Computed values

Q: What does r²SCAN give for the Lu (0001) surface [P6_3/mmc] (film thickness 10.9 Å)?
A: The near-Fermi-level density of states (DOS, window half-width ≈ 0.2 eV) is 2.298 states/eV per atom.

Q: What does GGA-PBEsol give for Sb_Zn (site 1 of 3) in Zn3Mg3S5Se [P3m1] (1 out of 12)?
A: The substitutional energy is 3.29 eV.

Q: What does GGA-PBEsol give for PtSeTe [P3m1]?
A: The near-Fermi-level density of states (DOS, window half-width ≈ 0.4 eV) is 0.327 states/eV per atom.

Q: What does HSE give for the antifluorite Li2Se (111) surface [Fm-3m] (film thickness 13.7 Å)?
A: The IP is 5.18 eV.

Task: estimate the GGA-PBE result for MoW3N4 [P3m1].
Answer: unit cell dimension a 2.927 Å and length of lattice vector c 12.82 Å

Task: estimate the revPBE result for the (001) surface of W2MoSi6 [Fmmm] (6.8 Å film).
Answer: near-Fermi-level density of states (DOS, window half-width ≈ 0.2 eV) 0.688 states/eV per atom

Task: estimate the GGA-PBEsol result for a thin (100)-oriented layer of CrP (approximately 8 Å thick).
Answer: near-Fermi-level density of states (DOS, window half-width ≈ 0.2 eV) 0.977 states/eV per atom

Task: estimate the HSE result for the (11-20) surface of 9R-ZnS [R3m] (7.6 Å film).
Answer: electron affinity 2.96 eV
When ZnS (phase not stated) is measured, the electron affinity is 4 eV.

Q: What does GGA-PBEsol give for ZnMgO2 [P3m1]?
A: The calculated bandgap is 1.69 eV.
In the lab, Mg0.5Zn0.5O (alloy) shows a band gap of 4.5 eV (film, metastable solid solution).

Task: estimate the DFT-LDA result for a free-standing 2D crystal of In2BrI [Amm2] (2 monolayers).
Answer: hole effective mass (harmonic mean over directions) 0.156 m_e

Q: What does GGA-PBE give for PdPtGe2 [Pmn2_1] (remark: doubtful: it includes the strain energy of another functional's geometry)?
A: The ΔEf is -0.40 eV/atom.

Q: What does GGA-PBE give for Ni_Al^{×} in Al2CuNi [P4/mmm] (simulation box of 32 atoms)?
A: The near-Fermi-level density of states (DOS, window half-width ≈ 0.4 eV) is 0.324 states/eV per atom.

Task: estimate the HSE06@PBE result for the (111) surface of cubic SrF2 [Fm-3m] (6.8 Å film).
Answer: calculated Eg (direct) 8.319 eV

Q: What does GGA-PBEsol give for the monoclinic HfO2 (001) surface [P2_1/c] (film thickness 5.2 Å)?
A: The electron affinity is 2.89 eV.
When HfO2 (phase not stated) is measured, the electron affinity is 2.7 eV.

Q: What does GGA-PBE give for Cd_Cu (site 1 of 2) in Cu3SbSe4 [I-42m] (Cd doping level: 8.33%)?
A: The unit cell dimension a is 5.782 Å, the length of lattice vector c is 11.52 Å, the avg. dopant–NN distance (4 neighbors) is 2.667 Å and the change in average atomic volume is 2.652 %.

Task: estimate the HSE06@PBE result for Li5NaCl4Br2 [C2/m].
Answer: calculated bandgap 6.46 eV